{"formula": "SiO₂", "sg": "P1", "xc": "HSE06+D3(BJ)", "theoretical energy gap [eV]": 7.55, "experimental value": "SiO2 (amorphous): band gap = 9.3 eV (photoconductivity)"}
{"formula": "ZnSiN₂", "sg": "R3m", "xc": "PBEsol+D3", "theoretical largest spacing between adjacent energy levels near the Fermi level [eV]": 0.682, "theoretical E_LUMO − E_HOMO [eV]": 0.682}
{"formula": "zinc-blende CdO", "case": "(110) surface, film thickness 9.0 Å", "xc": "HSE06", "E_vac − E_VBM [eV]": 6.55}
{"formula": "LaBi", "case": "(001) surface slab, thickness t ≈ 10 Å", "xc": "LDA (VWN)", "remark": "doubtful", "DOS near EF (about ±0.2 eV) [states/eV per atom]": 0.104}
{"formula": "GaAlAs2", "sg": "Cm", "case": "(010) surface, 10.0 Å film", "xc": "PBE", "remark": "doubtful: it includes the strain energy of another functional's geometry", "surface energy γ [J/m^2]": 0.56}
{"formula": "MgCdSTe", "sg": "R3m", "xc": "LDA", "E_form [eV atom⁻¹]": -0.76}
{"formula": "CdZnSeTe", "sg": "R3m", "case": "(11-20) surface, 15.3 Å film", "xc": "r2SCAN", "remark": "doubtful: it includes the strain energy of another functional's geometry", "surface energy γ [J/m^2]": 0.33}
{"formula": "tetragonal rutile SnO₂", "case": "(001) surface, film thickness 8.0 Å", "xc": "LDA", "remark": "doubtful: it includes the strain energy of another functional's geometry", "surface energy γ [J/m^2]": 2.34}